Computed values

| Crystal | Symmetry | System | Method | Remark | Result |
|---|---|---|---|---|---|
| U2AsPS2 | P4/nmm | 2 + 2 superlattice | PBEsol+SOC | doubtful | net moment 0.48 μB per atom |
| RhSbS | P213 | - | vdW-DF2 | doubtful | mean electron mass 2.43 electron masses |
| Ti2SiGe | Pmc21 | 1 + 1 superlattice | LDA | - | density of states within about 0.4 eV of the Fermi level 0.429 states/eV per atom |
| InCl | Fm-3m, #225 | - | HISS | - | theoretical band gap 2.23 eV |